Q: What does transition-state theory on r2SCAN+rVV10 give for the reaction Ru(chd)(CO)3 → RuC9H8O3(NH2)* (in which the surface's Si-N bond parts, with what it took from the surface in brackets; Ru(chd)(CO)3 = tricarbonyl(1,3-cyclohexadiene)ruthenium) at a full inhibitor layer of butanal (bound by butanal → C4H8O*; 0.9 per nm²) on amorphous Si3N4 surface with 4.3 NH2 nm⁻² and 4.3 NH nm⁻² (cell footprint 1.16 nm², gas pressure set to 10 Pa) (remark: not checked against measurements; its edge-sharing tetrahedra may be unusually reactive; one patch of a glass that a learned potential made; the slab has a lower form; with estimated vibrations)?
A: The log10 of the pre-exponential factor for the reaction from the adsorbed state in s⁻¹ at 250 °C is 11.2 and the log10 of the rate constant from the adsorbed state in s⁻¹ at 250 °C is -1.3.

Q: What does transition-state theory on r2SCAN+rVV10 give for the reaction SiH(NMe2)3 → SiH(NMe2)2* + NMe2* (SiH(NMe2)3 = tris(dimethylamino)silane) at a full inhibitor layer of butanethiol (bound by BuSH → C4H9* + S* + ½ H2; 2.7 per nm²) on W (110), bare (cell footprint 1.48 nm², gas pressure set to 10 Pa) (remark: not checked against measurements; an unconfirmed saddle; the inhibitors move aside, over an unknown barrier; with estimated vibrations)?
A: The log10 of the pre-exponential factor for the reaction from the adsorbed state in s⁻¹ at 250 °C is 10.3 and the log10 of the rate constant from the adsorbed state in s⁻¹ at 250 °C is -15.2.

Q: What does transition-state theory on r2SCAN+rVV10 give for the reaction Hf(NEtMe)4 → Hf(NEtMe)3* + NEtMe* (Hf(NEtMe)4 = tetrakis(ethylmethylamido)hafnium) at a full inhibitor layer of butylphosphonic acid (bound by BuPO3H2 → PC4H10O3* + ½ H2; 5.4 per nm²), less one molecule per cell, on Cu (111), bare (cell footprint 1.48 nm², gas pressure set to 10 Pa) (remark: not checked against measurements; a surface atom is drawn up, over an unknown barrier; from a constrained structure, not a true saddle; the inhibitors move aside, over an unknown barrier; the reference layer relaxed to a lower form; with estimated vibrations)?
A: The log10 of the pre-exponential factor for the reaction from the adsorbed state in s⁻¹ at 250 °C is 10.9 and the log10 of the rate constant from the adsorbed state in s⁻¹ at 250 °C is -27.7.

Q: What does transition-state theory on r2SCAN+rVV10 give for the reaction SiMe3(NEt2) → SiMe3* + NEt2* (SiMe3(NEt2) = (diethylamino)trimethylsilane) on Mo (110), bare (cell footprint 1.12 nm², gas pressure set to 10 Pa) (remark: this method missed its lab check on sticking probabilities; with estimated vibrations)?
A: The log10 of the pre-exponential factor for the reaction from the adsorbed state in s⁻¹ at 250 °C is 11.1 and the log10 of the rate constant from the adsorbed state in s⁻¹ at 250 °C is 7.1.

Task: estimate the transition-state theory on r2SCAN+rVV10 result for the reaction [C6H17N2Si]* + Ru(chd)(CO)3 → [C6H17N2Si]Ru(chd)(CO)2* + CO (Ru(chd)(CO)3 = tricarbonyl(1,3-cyclohexadiene)ruthenium) at a full inhibitor layer of bis(dimethylamino)dimethylsilane (bound by SiMe2(NMe2)2 → SiC6H17N2* + ½ H2; 1.9 per nm²) on Ru (0001), bare (cell footprint 1.57 nm², gas pressure set to 10 Pa) (remark: not checked against measurements; a spectator ligand has slipped on or left its metal; from a constrained structure, not a true saddle; the true top may be higher; with estimated vibrations).
Answer: log10 of the pre-exponential factor for the reaction from the adsorbed state in s⁻¹ at 250 °C 10.2 and log10 of the rate constant from the adsorbed state in s⁻¹ at 250 °C -8.4

Q: What does transition-state theory on r2SCAN+rVV10 give for the reaction O-H* + CCTBA → O-Co2(CO)6(C6H10·H)* (CCTBA = dicobalt hexacarbonyl tert-butylacetylene) on amorphous SiO2 with 4.1 OH/nm² (cell footprint 1.45 nm², gas pressure set to 10 Pa) (remark: this method missed its lab check on sticking probabilities; one patch of a glass that a learned potential made; the adsorbed and transition states count from slightly different forms of the surface; the reference surface relaxed to a lower form; the slab has a lower form; with estimated vibrations)?
A: The log10 of the pre-exponential factor for the reaction from the adsorbed state in s⁻¹ at 250 °C is 12.3 and the log10 of the rate constant from the adsorbed state in s⁻¹ at 250 °C is -1.3.

Q: What does transition-state theory on r2SCAN+rVV10 give for the reaction Mo(MeCp)(CO)2(NO) → Mo(MeCp)(CO)2* + NO* (Mo(MeCp)(CO)2(NO) = dicarbonyl(methylcyclopentadienyl)(nitrosyl)molybdenum) on bare TiN(100) slab (cell footprint 1.16 nm², gas pressure set to 10 Pa) (remark: this method missed its lab check on sticking probabilities; a structure isn't fully relaxed; with estimated vibrations)?
A: The log10 of the pre-exponential factor for the reaction from the adsorbed state in s⁻¹ at 250 °C is 13.2 and the log10 of the rate constant from the adsorbed state in s⁻¹ at 250 °C is -2.7.

Q: What does transition-state theory on r2SCAN+rVV10 give for the reaction HfCl4 → HfCl3* + Cl* at a full inhibitor layer of butanethiol (bound by BuSH → C4H9S* + H*; 5.1 per nm²) on bare C54-phase TiSi2(001) (cell footprint 1.57 nm², gas pressure set to 10 Pa) (remark: not checked against measurements; an unconfirmed saddle; the inhibitors move aside, over an unknown barrier; the slab has a lower form; with estimated vibrations)?
A: The log10 of the pre-exponential factor for the reaction from the adsorbed state in s⁻¹ at 250 °C is 11.9 and the log10 of the rate constant from the adsorbed state in s⁻¹ at 250 °C is -9.6.

Q: What does transition-state theory on r2SCAN+rVV10 give for the reaction O-[C6H11]* + HfCl4 → O-HfCl3* + [C6H11]Cl at a full inhibitor layer of 3-hexyne (bound by hexyne + H* → C6H11*; 2.8 per nm²), less one molecule per cell, on OH-covered Cu2O(100) (5.6 bridging OH per nm²), a model for native Cu oxide (cell footprint 1.43 nm², gas pressure set to 10 Pa) (remark: not checked against measurements; a higher saddle may lie on the way; a surface atom is drawn up, over an unknown barrier; an unconfirmed saddle; other bonds change too; with estimated vibrations)?
A: The log10 of the pre-exponential factor for the reaction from the adsorbed state in s⁻¹ at 250 °C is 13.1 and the log10 of the rate constant from the adsorbed state in s⁻¹ at 250 °C is -22.2.

Task: estimate the transition-state theory on r2SCAN+rVV10 result for the reaction BCl3 → BCl2* + Cl* on H-capped silicon (100)-(2×1) surface, one H on each atom of the dimers (cell footprint 1.18 nm², gas pressure set to 10 Pa) (remark: this method missed its lab check on sticking probabilities; with estimated vibrations).
Answer: log10 of the pre-exponential factor for the reaction from the adsorbed state in s⁻¹ at 250 °C 11.6 and log10 of the rate constant from the adsorbed state in s⁻¹ at 250 °C -6.9

Task: estimate the transition-state theory on r2SCAN+rVV10 result for the reaction [C2H3O2]* + Ru(EtCp)2 → EtCp* + [C2H3O2]Ru(EtCp)* (Ru(EtCp)2 = bis(ethylcyclopentadienyl)ruthenium) at a full inhibitor layer of acetic acid (bound by AcOH + OH* → C2H3O2* + H2O; 5.7 per nm²), less one molecule per cell, on native oxide of Co metal (wurtzite CoO(0001) model, 5.7 bridging OH groups per nm²) (cell footprint 1.40 nm², gas pressure set to 10 Pa) (remark: not checked against measurements; from a constrained structure, not a true saddle; with estimated vibrations).
Answer: log10 of the pre-exponential factor for the reaction from the adsorbed state in s⁻¹ at 250 °C 12.7 and log10 of the rate constant from the adsorbed state in s⁻¹ at 250 °C -30.2

Task: estimate the transition-state theory on r2SCAN+rVV10 result for the reaction O-H* + HfCp2Cl2 → O-Hf(C5H5)Cl2* + CpH (HfCp2Cl2 = dichlorobis(cyclopentadienyl)hafnium) at a full inhibitor layer of bis(dimethylamino)dimethylsilane (bound by SiMe2(NMe2)2 + H* → SiC4H12N* + C2H7N; 1.7 per nm²) on amorphous HfO2 with 6.7 OH/nm² (cell footprint 1.19 nm², gas pressure set to 10 Pa) (remark: not checked against measurements; from a constrained structure, not a true saddle; one patch of a glass that a learned potential made; with estimated vibrations).
Answer: log10 of the pre-exponential factor for the reaction from the adsorbed state in s⁻¹ at 250 °C 11.6 and log10 of the rate constant from the adsorbed state in s⁻¹ at 250 °C -12.1